Compound; Space group; System; Method; Defect formation energy [eV]
TlCuHfS3; Cmcm; neutral sulfur vacancy defect (Vac_S), S-rich limit; r2SCAN+rVV10; 3.06